gaseous PtF4 (name: platinum tetrafluoride) was studied in G0W0@ωB97X-D3(BJ)//ωB97X-D3(BJ) (remark: not checked against measurements), where its ionisation energy of occupied level 25, counted from the highest, degenerate levels grouped equals 38.5 eV. gaseous Cu(O2CH)2 (name: bis(formato)copper) was studied in G0W0@ωB97X-D3(BJ)//ωB97X-D3(BJ) (remark: not checked against measurements), where its ionisation energy of occupied level 25, counted from the highest, degenerate levels grouped equals 20.9 eV, its ionisation energy of occupied level 26, counted from the highest, degenerate levels grouped equals 21.1 eV, its ionisation energy of occupied level 27, counted from the highest, degenerate levels grouped equals 30.9 eV and its ionisation energy of occupied level 28, counted from the highest, degenerate levels grouped equals 34.1 eV. Within G0W0@ωB97X-D3(BJ)//ωB97X-D3(BJ), gaseous IrCp(CO)(PF3) (name: carbonyl(cyclopentadienyl)(trifluorophosphine)iridium) (remark: not checked against measurements) is found to have an ionisation energy of occupied level 25, counted from the highest, degenerate levels grouped of 23.3 eV, an ionisation energy of occupied level 26, counted from the highest, degenerate levels grouped of 27.8 eV, an ionisation energy of occupied level 27, counted from the highest, degenerate levels grouped of 34.0 eV, an ionisation energy of occupied level 28, counted from the highest, degenerate levels grouped of 37.9 eV and an ionisation energy of occupied level 29, counted from the highest, degenerate levels grouped of 39.4 eV.